Compound, System, Method, Remark, Mean reaction energy (from zero up to this coverage) [eV]
"F-covered Si(111) at 2.6 F atoms/nm², starting from the clean (2×2) reconstruction with adatoms and rest atoms", "reaction HF(g) → F(surface) + 1/2 H2(g), 1.53 nm² cell", rev-vdW-DF2//r²SCAN+rVV10, "r2SCAN+rVV10 missed its lab check on metals; a rebuilt layer, which a real surface needn't reach", -1.92